Computed values

[RPBE] OH/Pd(111), clean surface, non-dissociative adsorption, θ = 0.95 nm⁻²: shortest bond from adsorbate O to surface Pd = 2.19 Å